Computed values

A neutral strontium vacancy (V_Sr) in tetragonal BiSr2F2 (I4/mmm) (25-site supercell, all Δμ = 0 relative to the elemental phases) was studied in r²SCAN, where its formation energy E_f equals 4.23 eV.